Compound  Symmetry  System  Functional  Remark  Result
Ga2In4As5Sb  P3m1, no. 156  -  GGA-PBE  -  a-axis length 4.325 Å; c-axis length 21.19 Å
BaSb2O6  P-31m  (11-20) surface, 5.4 Å film  GGA-PBE  -  calculated band gap Eg 2.49 eV
Cd2Mg3Zn5Te10  Pm  -  PET-OMat-S (machine-learned potential)  -  average volume per atom 32.4 A^3/atom
Mg2Zn3O5  Cm  -  GGA-PBEsol  doubtful  harmonic mean of the directional hole effective masses 0.718 m0
1T-TiSe2  -  neutral interstitial H, 27-site supercell, μ_Ti at the Ti-rich limit  MACE-MPA-0 (machine-learned potential)  doubtful: it includes the strain energy of another functional's geometry  ΔEf 0.64 eV
orthorhombic LaGaO3  Pnma  (001) surface, 5.5 Å film  GGA-PBEsol  -  electron affinity 2.93 eV
BiSb3S3Te3  Cm, no. 8  nanosheet, layer number N = 1  SevenNet-0+D3(BJ) (machine-learned potential)  -  cleaving energy 0.43 J m⁻²
AgCuIn4  I422  (100) surface, 6.9 Å film  SevenNet-0 (machine-learned potential)  -  surface energy per unit area 0.39 J m⁻²
BeLiAs  P4/nmm, no. 129  (100) slab, 5.6 Å thick film  r2SCAN+D3(BJ)  -  electron affinity 3.65 eV
InI  Cmcm, no. 63  (100) slab, 7.1 Å thick film  r²SCAN  -  IP 5.39 eV
Cd4SSe2Te  Pm, no. 6  neutral Cd interstitial, -1% biaxial strain in the (001) plane of the ordered structure, 32-atom supercell  GGA-PBEsol  -  largest displacement magnitude among host-lattice atoms 0.178 Å
In2TeSe  P63mc  sheet, 2 layers  rev-vdW-DF2  -  harmonic mean of the directional hole effective masses 1.785 m0